Simulation summary

| formula | system | method | dTS(C-H), breaking bond [Å] | abs(ν_imag) at the TS, rigid slab [cm⁻¹] | q_Bader(ads) at the TS [e] | ΔZPE‡ (forward) [eV] |
|---|---|---|---|---|---|---|
| reaction Ru(CH2CHCHCH2)(PhEt)* → Ru(CH2CHCHCH)(PhEt)* + H* on Ru(0001) precovered with 0.6 PhEt per nm² | 1.59 nm² cell, PhEt: ethylbenzene | rev-vdW-DF2 | 1.55 | 823 | -0.76 | -0.21 |